CaGa (Cmcm), (100) surface, 7.9 Å film | vdW-DF-cx | workfunction 2.28 eV
Al<sub>4</sub>Co<sub>3</sub>Ru (P4/mmm), (110) facet, d<sub>slab</sub> = 6.1 Å | PBEsol | workfunction 4.90 eV
CuSr<sub>2</sub>O<sub>3</sub> (Immm), (001) facet, d<sub>slab</sub> = 6.4 Å | r2SCAN | workfunction 2.15 eV
Mn2FeNi (P4mm), (110) surface, 3.5 Å film | PBEsol | workfunction 4.51 eV
RuIrNiSi6 (Imm2), (100) surface, 7.8 Å film | PBE | workfunction 4.89 eV
rhombohedral Bi (R-3m), (10-11) facet, d<sub>slab</sub> = 11.3 Å | BLYP | workfunction 4.10 eV [experiment: Bi (α-As type, R-3m): work function = 4.3 eV]
FeB, slab model of the (010) surface, ~7 Å thick, outermost Fe replaced by Co | WC | workfunction 5.10 eV
ZrHf (R-3m), (10-10) facet, d<sub>slab</sub> = 4.5 Å | PBE | workfunction 3.31 eV
Ag3In, (111) film, about 10 Å thick | PBE+D3(BJ) | workfunction 4.35 eV
ReMoS<sub>4</sub> (Cm), two-dimensional structure, 2L | PBE | workfunction 4.40 eV
AgCuNiSn (Pmn21), (100) surface, 8.9 Å film | PBE | workfunction 4.46 eV
trigonal Bi<sub>2</sub>Pt (P31m), (10-10) facet, d<sub>slab</sub> = 17.3 Å | r²SCAN+SOC | workfunction 4.22 eV